DFT results

Within HISS, a neutral B vacancy (next to 3 As and 1 Sb) in B6P2AsSb3 (space group P3m1) (48-atom cell) is found to have a calculated largest Eg near the Fermi energy of 0.222 eV and a calculated gap between the highest occupied and lowest unoccupied levels of 0.000 eV. A C_P center in monoclinic GaBaP2O8 (space group No. 12) (1 in every 8 substituted) was studied in PBEsol, where its substitution energy equals 6.10 eV.